Calculated properties

Mg₂C₃ in Pnnm, orthorhombic, Ni(C) defect (2-fold site), 1 in 24 | PBEsol | energy of substitution: 3.38 eV
La₂Pd₅P₂ in P4/mmm, tetragonal, S(P) defect, 1 in 8 | r2SCAN | energy of substitution: 0.23 eV
Rb2Ba3Cu2Sb2S10 in P-1, Cl substituting for S (next to 1 Sb), 1 in 20 | PBEsol | energy of substitution: -0.74 eV
Ca₄PdAg in P4/mcc, tetragonal, Pt(Pd) defect, 1 in 4 | PET-OMat-S (machine-learned potential) | energy of substitution: -0.61 eV
Nb₂C in Pnma, orthorhombic, Ta(Nb) defect (site 2 of 2), 1 in 16 | PBEsol | energy of substitution: -0.11 eV
In₂GaAlAs₄ in P3m1, trigonal, Mg(In) defect (site 1 of 2), 1 in 8 | r2SCAN | energy of substitution: -0.01 eV
Ti₆PdAu in Pm-3, cubic, Zn(Pd) defect, 1 in 4 | r2SCAN+SOC | energy of substitution: 0.73 eV
Pd₇Ag₅ in Pmm2, orthorhombic, Pt(Pd) defect (site 1 of 5), 1 in 21 | HSE06 | energy of substitution: 0.18 eV
2H-CuAlO2 in P63/mmc, Sc substituting for Cu, 1 in 8 | LDA (remark: doubtful: it includes the strain energy of another functional's geometry) | energy of substitution: -1.12 eV
SiO2 in Cc, Ge substituting for Si (site 2 of 2), 1 in 16 | PET-OMat-S (machine-learned potential) | energy of substitution: 3.72 eV
MgZn₅Te₆ in P3m1, trigonal, As(Te) defect (site 5 of 6), 1 in 18 | MACE-MPA-0 (machine-learned potential) | energy of substitution: 1.12 eV
2H-MoSe₂ in P6₃/mmc, hexagonal, Ge(Mo) defect, 1 in 8 | r2SCAN+D3(BJ)-ATM | energy of substitution: 4.61 eV
HNiOF in R3m, Bi substituting for Ni, 1 in 7 | HSE06 (remark: doubtful: it includes the strain energy of another functional's geometry) | energy of substitution: 4.14 eV
Ba₂LaTaO₆ in R-3, rhombohedral, K(La) defect, 1 in 4 | r2SCAN | energy of substitution: 9.27 eV
modified spinel Zn₂SiO₄, Cu(Zn) defect (site 2 of 3), 1 in 8 | r2SCAN | energy of substitution: 2.10 eV
V₂MoAl in P4₂/mmc, tetragonal, Re(Mo) defect, 1 in 8 | r2SCAN | energy of substitution: -0.66 eV